Calculated properties

GGA-PBEsol predicts that rock-salt tantalum carbide (+2.25% equibiaxial strain in (110)) (remark: doubtful) has a strain energy of 21.65 meV per atom.
GGA-PBE gives In6P5As [C222] (-1.6% biaxial strain in the (001) plane) a strain energy of 3.676 meV per atom and a mean biaxial stress (tension positive) of -1.383 GPa.
PET-MAD-S 1.6 (machine-learned potential) predicts that a sheet of SnSb2Te4 (+6% uniaxial strain in its plane, at right angles to a shortest lattice vector, other dimensions held) has a strain energy of 14.53 meV per atom and a uniaxial stress (tension positive) of 3.204 N/m.
GGA-PBE predicts that trigonal ordered Mg0.5Zn0.5O [P3m1] (-1.5% equibiaxial strain in (11-20)) has a strain energy of 3.088 meV per atom and a mean biaxial stress (tension positive) of -2.474 GPa.
PET-OMat-S (machine-learned potential) predicts that pyrophanite (manganese titanate) (under biaxial strain of -4.5% in the (0001) plane, other dimensions fixed) has a strain energy of 66.34 meV per atom and a mean biaxial stress (tension positive) of -22.90 GPa.
MACE-MPA-0 (machine-learned potential) predicts that orthorhombic ordered Si3.5Ge1.5C2 [Imm2] (-3% equibiaxial strain in (001)) (remark: doubtful: it relaxed to a cell whose proportions differ from the given one's by over 8%) has a strain energy of 12.18 meV per atom and a mean biaxial stress (tension positive) of -4.662 GPa.
PET-OMat-S+D3(BJ) (machine-learned potential) gives orthorhombic ordered Hf0.25Zr0.75O2 [Amm2] (-0.5% equibiaxial strain in (001)) a strain energy of 0.991 meV per atom and a mean biaxial stress (tension positive) of -2.843 GPa.
GGA-PBEsol gives a free-standing 2D crystal of indium monoselenide (uniaxial strain ε_yy = -1.6%, y in-plane and ⊥ shortest lattice vector) a strain energy of 1.517 meV per atom and a uniaxial stress (tension positive) of -0.830 N/m.